r2SCAN, of the electrons alone, at long wavelengths gives zinc blende ZnSe in #216 a birefringence of 0.000 and a refractive index of 2.528. In the lab, it shows a refractive index of 2.4 (mean value).